Simulation summary

Task: estimate the HSE06 result for the Vac(B)-C(B) complex in h-boron nitride (at the measured lattice, charge -1, spin 1/2, about Cs symmetry, nucleus: B with 3 N at 1.39 to 1.47 Å, 1.39 Å from the atom with the most spin) (remark: in a test radical the isotropic part was over 25% off the all-electron value).
Answer: boron-11 hyperfine tensor eigenvalue closest to zero -1.79 MHz, middle ¹¹B hyperfine tensor eigenvalue (ordered by magnitude) -10.1 MHz, principal ¹¹B hyperfine coupling constant with the largest absolute value -13.8 MHz and core contribution to A_iso(¹¹B) 1.67 MHz